Simulation summary

magnesium cadmium hafnium oxide (MgCd5HfO8) (#71) | r2SCAN+D3(BJ) (remark: doubtful: it includes the strain energy of another functional's geometry) | mixing enthalpy with respect to Fm-3m Mg6HfO8 and Fm-3m Cd6HfO8: 27.10 meV atom⁻¹